Simulation summary

Formula	Space group	System	Theory	Ionization energy [eV]
monoclinic hafnium triselenide (HfSe3)	P21/m	atomically thin sheet, 3-layer slab	HSE06+D3	5.78